Calculated properties

DFT (r2SCAN) predicts that Ca3ScZn4 [P4/mmm] has a states at the Fermi level of 0.60 per eV per atom.
r2SCAN+rVV10 predicts that Ca₄YTe₅ [I4/mmm, no. 139] has a states at the Fermi level of 0.19 per eV per atom.
DFT (r2SCAN) predicts that Cs₆Au₂O [P2₁/c, no. 14] has a states at the Fermi level of 0.61 per eV per atom.
DFT (r2SCAN) predicts that NbPdBi [I4/mmm, no. 139] has a states at the Fermi level of 0.78 per eV per atom.
DFT (r2SCAN) predicts that ordered HfGa₀.₇₅Al₀.₂₅ [Pmm2, no. 25] has a states at the Fermi level of 0.48 per eV per atom.
DFT (r2SCAN) gives ScMg₂Pd₅ [I4/mmm, no. 139] a states at the Fermi level of 0.32 per eV per atom.
DFT (r2SCAN) gives Y5Ni3 [P63/mcm] a states at the Fermi level of 0.96 per eV per atom.
DFT (r2SCAN) predicts that Ca₂Co₅Si₄ [Fmmm, no. 69] has a states at the Fermi level of 0.32 per eV per atom.
DFT (r2SCAN) gives La8AuZn2 [C2/m] a states at the Fermi level of 0.85 per eV per atom.
DFT (r2SCAN) gives RbOs₂O₆ [Fd3̄m, no. 227] a states at the Fermi level of 0.25 per eV per atom.
DFT (r2SCAN) predicts that Y4GaSn [C2/c] has a states at the Fermi level of 0.57 per eV per atom.
DFT (r2SCAN) gives La₇Ni₅In₆Ge₃ [P6̄, no. 174] a states at the Fermi level of 0.53 per eV per atom.
DFT (r2SCAN) predicts that CaLa₄Ru₂ [P2₁/m, no. 11] has a states at the Fermi level of 0.64 per eV per atom.
DFT (r2SCAN) predicts that V₁₂Ga₃Ge [Pmmm, no. 47] has a states at the Fermi level of 1.08 per eV per atom.
DFT (r2SCAN) predicts that PdAuSn₂ [P3̄m1, no. 164] has a states at the Fermi level of 0.32 per eV per atom.
DFT (r2SCAN) predicts that PdAg₃Au₂ [P6/mmm, no. 191] has a states at the Fermi level of 0.28 per eV per atom.